* wurtzite aluminum nitride, Li_Al–C_N pair: HSE (remark: C_N–Li_Al(+2) has rearranged away from the named sites; C_N–Li_Al can rearrange into a lower defect) (−1/+2) charge transition level above the VBM 1.80 eV, (−1/+2) charge transition level below the CBM 3.80 eV
* alpha-quartz SiO2 [P3221], Mg on Si's site: HSE (−2/−1) charge transition level above the VBM 3.03 eV, (−2/−1) charge transition level below the CBM 4.76 eV
* monoclinic SrGa2Ge2O8 [P21/c, #14], point defect Co_Ga, Wyckoff position 4e at (0.43, 0.08, 0.73): HSE (0/+1) charge transition level above the VBM 0.95 eV, (0/+1) charge transition level below the CBM 4.19 eV, (−1/0) charge transition level above the VBM 3.11 eV, (−1/0) charge transition level below the CBM 2.04 eV
* monoclinic Cu2Ga2Te3S [C2, #5], point defect V_Cu: DD-RSH-CAM (−1/0) charge transition level above the VBM 0.04 eV, (−1/0) charge transition level below the CBM 1.77 eV